Calculated properties

compound & symmetry & system & functional & static dielectric constant & lab value \\
\hline
K2CaGeO4 & I-4 & - & r²SCAN & 12.2 & - \\
LuLi$_2$O$_6$I & R$\bar{3}$, rhombohedral & at 8 GPa & r²SCAN & 12.2 & - \\
Al$_2$Zn$_3$Te$_6$ & R3, rhombohedral & - & r²SCAN & 9.9 & - \\
Ca2PAt & R-3m & - & r²SCAN & 11.8 & - \\
In$_3$ScSr$_2$O$_8$ & Cm, monoclinic & - & r²SCAN & 18.0 & - \\
Ba2SeH2 & I4/mmm & - & GGA-PBEsol & 13.1 & - \\
K$_2$Fr$_2$OI$_2$ & I4/mmm, tetragonal & - & r²SCAN & 6.7 & - \\
BaZnO2 & P3121 & - & r2SCAN+D3(BJ) & 13.2 & - \\
HgPbBaO$_2$Br$_2$ & Cm, monoclinic & - & r²SCAN & 14.7 & - \\
In$_2$Rb$_2$SiGe$_3$O$_{12}$ & P1, triclinic & at the lattice parameters of K$_2$In$_2$SiGe$_3$O$_{12}$ & r²SCAN & 7.6 & - \\
post-perovskite calcium stannate & - & - & r²SCAN & 12.5 & CaSnO3 (perovskite, Pnma): static permittivity 14 (ceramic, 293 K, at 1 MHz) \\
CsBrF$_2$ & Pnnm, orthorhombic & - & r²SCAN & 5.2 & - \\
lithium niobite (LiNbO$_2$) & - & uniaxial strain ∥ [11$\bar{2}$0]: -1% & r²SCAN & 14.6 & - \\
RbCN & Pmmn, orthorhombic & at the lattice parameters of KCN & r²SCAN & 3.6 & - \\
AlBN2 & R3m & at 6 GPa & GGA-PBEsol & 9.6 & - \\
aluminum niobate (AlNbO$_4$) & I$\bar{4}$m2, tetragonal & Imm2 before geometry optimization & r²SCAN & 21.8 & AlNbO4 (C2/m): static permittivity 12 (ceramic, microwave frequency) \\